Simulation summary

Within HSE06 on r2SCAN geometries, an In atom (bonded to 5 O; 3.89 Å from the defect) at an O vacancy (charge 0; the missing O was bonded to 1 In, 1 Ga and 1 Zn; nearest metals Ga at 1.5 Å, Zn at 1.7 Å, In at 2.1 Å, Ga at 2.8 Å and Ga at 3.3 Å) in low-density amorphous InGaZnO₄ (5.53 g/cm³) (remark: such values missed their lab check, which had only other elements; a learned potential made the glass) is found to have a ¹¹⁵In quadrupole coupling C_Q (eQV_zz/h) of 227 MHz.
Ruddlesden-Popper Sr4Ti3O10 with 4 Ca for Sr in 2 formula units (lowest arrangement found, stress-free, space group Aea2, the ideal Ruddlesden-Popper cell's axes a ≤ b) was studied in r2SCAN+rVV10 (remark: not checked against measurements; the Ruddlesden-Popper cell can't hold tilts that may lower it; the cell is polar, so this may be a frozen ferroelectric's response; includes local shifts around the defects), where its ionic contribution to the polarization based on formal charges equals 8.7 μC cm⁻².
Within rev-vdW-DF2//r2SCAN+rVV10, bis(ethylcyclopentadienyl)ruthenium adsorbed on a full inhibitor layer of bis(dimethylamino)dimethylsilane (bound by SiMe2(NMe2)2 + H* → SiC4H12N* + C2H7N; 1.8 per nm²), less one molecule per cell, on amorphous Al₂O₃ with 7.2 OH/nm² (lateral cell area: 1.11 nm²) (remark: not checked against measurements; one patch of a glass that a learned potential made; the slab has a lower form) is found to have an energy change on adsorption of the intact molecule (negative if bound) of -1.06 eV.
The reaction Si(nPr)(OMe)3 → SiC5H13O2* + CH2O* + H* (in which further bonds part too; Si(nPr)(OMe)3 = trimethoxy(propyl)silane) on bare Mo(110) slab (lateral cell area: 1.12 nm²) was studied in RPBE//r2SCAN+rVV10 (remark: r2SCAN+rVV10 missed its lab check on barriers), where its apparent barrier (transition state vs. separated reactants) equals 0.98 eV and its largest local barrier along the path, from an on-path minimum equals 0.61 eV.
Within r2SCAN+rVV10, the reaction O-H* + MoOCl4 → O-MoCl4(OH)* on (101)-oriented α-cristobalite SiO₂ with single ≡Si–OH groups at a surface concentration of 4.9 nm⁻² (lateral cell area: 1.63 nm²) (remark: this method missed its lab check on barriers; a higher saddle may lie on the way) is found to have an activation barrier from the adsorbed state of 0.66 eV and an apparent barrier (transition state vs. separated reactants) of -0.28 eV.
hcp Re (10-14)[1-210] symmetric tilt boundary was studied in PBEsol + SOC + Landauer transport (remark: the same calculation in r2SCAN missed its lab check), where its specific resistance equals 1.22 fΩ m², its mean electron reflection probability equals 55.4 % and its conductance per area from the Landauer formula equals 0.4548 ×10¹⁵ S/m².
Ru(10-11) with adsorbed cyclo-C(CHCH)CHCHCHCH was studied in optB88-vdW//rev-vdW-DF2 (remark: the same calculation in rev-vdW-DF2 missed its lab check), where its E_f (vs. CH₄(g), H₂(g)) equals 5.14 eV.
The reaction GeH4(g) + Cl* → GeH3* + HCl(g) (exchange with a surface group; the two bonds swap partners) at a surface Si atom that is rebonded to a step on chlorine-passivated silicon (001) 2×1 surface having SB steps with rebonded edge atoms (4.73 nm² slab cell) was studied in r2SCAN+rVV10, where its R(Ge-Si) in the transition-state geometry, new bond equals 2.66 Å, its R(H-Cl) in the transition-state geometry, new bond equals 1.85 Å, its R(Ge-H) in the transition-state geometry, bond broken equals 1.78 Å, its R(Si-Cl) in the transition-state geometry, bond broken equals 2.89 Å and its lower bound on the imaginary frequency of the transition state equals 508 cm-1.
Within transition-state theory on optB88-vdW//r2SCAN+rVV10, the reaction SiPh(OMe)3 → SiPh(OMe)2* + OMe* (SiPh(OMe)3 = trimethoxy(phenyl)silane) on amorphous HfO₂ with 6.7 OH/nm² (1.19 nm² slab cell, gas phase at 10 Pa) (remark: r2SCAN+rVV10 missed its lab check on sticking probabilities; a lower path may exist; a proton moves first, over the path's highest saddle; includes a surface proton's move; one patch of a glass that a learned potential made; other bonds change too) is found to have a lg(k/s⁻¹) for the reaction starting from the adsorbed state, 250 °C of 12.7.
Within r2SCAN meta-GGA, interstitial Cl in amorphous In-Ga-Zn oxide (In:Ga:Zn = 10:1:1) (charge -1, as a chloride ion, with Cl bonded to In at 2.59 Å, In at 2.82 Å, In at 2.86 Å, In at 2.91 Å) (remark: a learned potential made the glass) is found to have a largest harmonic vibrational wavenumber with only the defect atoms free to move of 245 cm-1 and a Bader charge q_Bader of that Cl of -0.68 e.
The complex formed by a Sn substitutional on In and an In vacancy defect in bixbyite indium sesquioxide (Ia-3, cubic) (charge -1, spin 1/2, on the In site with 6 O at a mean 2.18 Å and the In site with 6 O at a mean 2.19 Å, about C1 symmetry, nucleus: In with 6 O at 2.11 to 2.24 Å, 2.23 Å from the atom with the most spin) was studied in HSE06 hybrid DFT (remark: this charge is never the stable one; the isotropic part lacks core polarization), where its A(¹¹⁵In) principal value (smallest in magnitude) equals -142 MHz, its ¹¹⁵In A-tensor principal component (middle in magnitude) equals -143 MHz and its A(¹¹⁵In) principal value (largest in magnitude) equals -144 MHz.
gaseous Mo(C2H4)(CO)⁻ (doublet, anion of: carbonyl(ethylene)molybdenum) was studied in PBE0-D3(BJ)//ωB97X-D3(BJ) (remark: a ground state's spin is unsure), where its electronic energy of the sextet relative to the doublet equals 0.05 eV and its ΔE_elec (quartet − doublet) equals -0.03 eV.
an O vacancy in amorphous In-Ga oxide (In:Ga = 2:1) (180-atom sample no. 6, Fermi level at the conduction band minimum, against ½O2) was studied in HSE06 hybrid DFT (remark: a learned potential made the glass; not checked against measurements; corrected for the glass's own relaxation), where its E_f at the most stable site (q = +2) equals 1.40 eV.
Within r2SCAN+rVV10, orthorhombic Pca2_1 Hf₀.₅Zr₀.₅O₂ with Al and Si on 6.25% and 3.12% of the cation sites and compensating V_O on 1.56% of the O sites (zero stress, single Zr₁₅Hf₁₄Al₂SiO₆₃ SQS, lowest-energy unconstrained switching path found, 32 f.u. reversed) (remark: the polar phase is strongly distorted) is found to have a volume per cation site (TS) of 33.22 Å³ and a computed band gap E_g (at the transition state) of 4.05 eV.
Within r2SCAN + Boltzmann transport with a constant relaxation time, In4 Sr1 (I4/mmm, tetragonal) (r2SCAN-relaxed structure) (remark: this method missed its lab check on Hall coefficients for a constant mean free path; so anisotropic that a polycrystal's value can lie far from the mean) is found to have an ordinary R_H at 295 K (H ∥ a, low-field limit, negative if electron-like) of 1.86 ×10⁻¹⁰ m³/C, an ordinary Hall resistivity per unit field ρ_H/B at 295 K for weak B along c (negative for electron-like conduction) of 8.94 ×10⁻¹⁰ m³/C and a direction-averaged initial slope dρ_H/dB of the ordinary Hall resistivity at 295 K (negative if electron-like) of 4.22 ×10⁻¹⁰ m³/C.
Within RPBE at r2SCAN's lattice, the complex formed by an Al substitutional on Ga and F at an interstitial site in wurtzite gallium mononitride (charge +1, Cs symmetry, local vibrational mode: the highest of 7) is found to have a ν_harm of 781 cm-1.
Within rev-vdW-DF2, the sublimation 1/2 Ga2(dmae)2Cl4(s) → GaC4Cl2H10NO(g) (crystal of discrete molecules packed in P21/c, 2 f.u. in the primitive cell) (remark: this method missed its lab check on differences between like compounds; this functional's sublimation energies depend on the pseudopotentials) is found to have a ΔE_sub (static, no vibrations) of 140.0 kJ mol⁻¹ and a molar enthalpy of sublimation at T = 298 K of 133.5 kJ mol⁻¹.
single Ti adatom on a free-standing h-BN monolayer containing a single B vacancy was studied in HSE06+rVV10 on r2SCAN+rVV10 geometries (remark: not checked against measurements; leaving the opening costs more), where its ΔE‡ for passage through the sheet, relative to the landing site equals 1.27 eV.
Within HSE06 on r2SCAN geometries, an O atom (of a hydroxyl; neighbours In at 2.13 Å (which has 6 O), In at 2.18 Å (6 O), In at 2.51 Å (5 O); H at 1.004 Å; 1.0 Å from the defect) at interstitial H (charge -1; as a hydroxyl; nearest metals In at 2.8 Å, In at 2.8 Å, In at 2.9 Å, In at 3.0 Å and In at 3.1 Å) in amorphous In-Ga-Zn-O (In:Ga:Zn = 2:1:1) (remark: such values missed their lab check; a learned potential made the glass; it may ionize in a larger cell; metals trap two of the electrons, and in HSE06 such forms are almost never as stable as charge +1; includes a lasting rearrangement of the glass) is found to have a nuclear quadrupole coupling constant C_Q of ¹⁷O of -4.30 MHz and an EFG asymmetry parameter η of 0.63.
the reaction Ru(CO)4* → Ru(CO)3* + CO* on Al-terminated RuAl(100) precovered with 3.7 C2H5 per nm² (simulation cell of 1.07 nm² in the surface plane) was studied in harmonic transition-state theory on r2SCAN+rVV10//rev-vdW-DF2 (remark: the same calculation in rev-vdW-DF2 missed its lab check on clean surfaces' barriers; the layer rearranges into a higher form than its reference, and a lower one may exist; may be too fast, as any rise to the separated fragments isn't counted), where its decadic logarithm of the reactive sticking coefficient at 300 °C in the absence of blocking by the layer equals 0.0.
CH₃CH(CH₃)NC(CH₃)NC(CH₂)CH₃ on Co/Si-terminated CoSi(100) was studied in optB88-vdW//rev-vdW-DF2 (remark: the same calculation in rev-vdW-DF2 missed its lab check), where its energy of formation from CH₄(g), NH₃(g) and H₂(g) equals 4.93 eV.
Within DFT (PBEsol), polar orthorhombic (Pca21) Hf0.5Zr0.5O2 with Gd on 6.25% of the cation sites and compensating vacancies on 1.56% of the O sites ((001) film at -3% biaxial strain, one quasi-random Hf15Zr15Gd2O63 cell, single domain, axis 1 the long one and 3 along the polarization as counted from fluorite) (remark: not checked against measurements; functionals disagree widely) is found to have an e33 piezoelectric coefficient of -0.66 C m⁻².
hydroxylated wz-ZnO(0001) with a bridging OH density of 5.6 nm⁻², after 1.8 nm⁻² of the OH were replaced by Cl (lateral cell area of 1.08 nm²) was studied in rev-vdW-DF2//r2SCAN+rVV10 (remark: a rebuilt layer, which a real surface needn't reach; the polar slab has an unscreened field), where its ΔE_vac vs. the unmodified surface (referenced to the potential deep in the slab) equals 1.30 eV.
Within PBEsol + transition-state theory with r2SCAN vibrations, Al_Zr-V_Zr pair in Al1 Zr1 (Cmcm, orthorhombic) (remark: the same calculation in r2SCAN missed its lab check on diffusion in compounds; its lowest form is Al vacancy plus 2 × Al on Zr's site) is found to have a log10 D_d ∥ c (defect diffusivity in cm²/s, T = 300 °C) of -17.4.
Br atom elimination from GeHBr₃ upon gas-phase electron capture to leave the GeHBr₂⁻ anion was studied in CCSD(T)//ωB97X-D3(BJ) (remark: not checked against measurements), where its E_th (thermochemical, 0 K) equals 0.14 eV.
a free pair of neutral magnesium and zinc atoms (lowest potential curve found, separated-atom asymptote set to zero) was studied in scalar-relativistic PBE0 (remark: not checked against measurements), where its interaction energy at a separation of 0.2 Å equals 6882.7 eV, its interaction energy at a separation of 0.25 Å equals 4385.5 eV, its interaction energy at a separation of 0.3 Å equals 2867.7 eV, its interaction energy at a separation of 0.35 Å equals 1940.0 eV, its interaction energy at a separation of 0.4 Å equals 1355.6 eV and its interaction energy at a separation of 0.45 Å equals 972.8 eV.
a short-circuited NbN(111)/Zn₀.₆₇Mg₀.₃₃O(0001)/NbN(111) capacitor with a wurtzite film and Nb-terminated electrodes (8 cation planes thick, ordered alloy with zigzag chains of the rarer cation, rock-salt NbN strained to fit the film, single domain, at the interface that the polarization points toward) was studied in r2SCAN+rVV10 (remark: not checked against measurements; an interface reacted; the film reconstructed here), where its interface distance d from the film's terminal cations to the electrode's first atomic layer equals 2.38 Å, its buckling of the interfacial electrode plane equals 0.36 Å, its Bader charge summed over the near half of the electrode, per interface area equals 6.99 e/nm², its mean Bader charge on the outermost oxygen atoms of the film equals -1.41 e and its maximum vertical offset Δz of the film's O from its outermost cations (positive toward the electrode) equals 1.47 Å.
an unsupported (101) nanosheet comprising 8 cationic layers of orthorhombic Pca21-ZrO₂ (polar axis: c, biaxial strain: -3%, adsorbates per 35 Å² cell: 1 OH⁻ (positive face) + 1 H⁺ (negative face)) was studied in r2SCAN+rVV10 (remark: not checked against measurements), where its effective CN in cation plane 7, counted from the surface toward which the polarization points equals 6.3 and its effective CN in cation plane 8, counted from the surface toward which the polarization points equals 5.1.
the aqueous cleavage of the Si-O bond of Si(OSiH3)F2-OSiH3 (a cluster model of SiO2) by water (helped by NH4⁺) (explicit solvation by 3 further H2O, 1 mol dm⁻³ etchant, by an associative mechanism) was studied in r2SCAN-D4/SMD//B3LYP-D4 (remark: this method missed its lab check; the change with temperature is unreliable), where its log10(k_Eyring/s⁻¹) per bond at 80 °C with 1 mol/L etchant equals 3.4.
Within LAK with a full core hole on r2SCAN geometries, an O atom (neighbours Ga at 1.84 Å (which has 4 O), Zn at 1.95 Å (4 O), Ga at 1.98 Å (5 O)) in amorphous In-Ga-Zn-O (In:Ga:Zn = 1:2:1) (sample 4, generated by quenching, no defect introduced, smeared by 1 eV, energy axis anchored to the peak position measured for ZnO) (remark: not checked against measurements; a learned potential made the glass) is found to have an O K-edge absorption intensity at the top of peak 1 of 4 (as a cross section) of 1.36 Mb, a X-ray absorption cross-section σ at the 2nd of 4 O K-edge peaks of 0.56 Mb, an O K-edge NEXAFS cross section at the 3rd of 4 maxima of 0.61 Mb and an O K-edge XAS peak cross-section (peak 4 of 4) of 0.38 Mb.
Within r2SCAN ΔSCF, N on O's site next to Si on Ga's site in β-Ga2O3 (C2/m) (charge 0, on the O site with 4 Ga at 1.87 to 2.07 Å and the Ga site with 4 O at 1.84 to 1.87 Å, atom: N with 1 Si at 1.70 Å and 3 Ga at 1.98 to 2.05 Å, part of the defect) (remark: such values missed their lab check) is found to have a N 1s core-level shift with respect to N_O in the -1 charge state of 0.66 eV, a N 1s initial-state CLS vs. N_O (q = -1) of 0.47 eV and a final-state contribution to the N 1s core-level shift relative to N on the O site in charge state -1 of 0.19 eV.
Within r2SCAN-D4//ωB97X-D3(BJ), gaseous GeH2MeCl (name: chloro(methyl)germane) (remark: not checked against measurements; the ion is at best metastable) is found to have a vertical electron detachment energy of the anion of 2.12 eV.